{"compound": "bare Cu(100) surface", "system": "surface Cu atom (bonded to 8 Cu, and to F of the adsorbate; 0.1 Å above the adsorbate-free surface's top heavy atom; one of 4 alike) beside reacted F2 (split into 2 × F (on Cu)), coverage 0.99 per nm²", "method": "r²SCAN+rVV10", "remark": "other products may be lower", "shortest Cu-Cu bond distance [angstrom]": 2.47, "d_max(Cu–Cu) [angstrom]": 2.68, "r(Cu_surf–F_ads) [angstrom]": 1.93}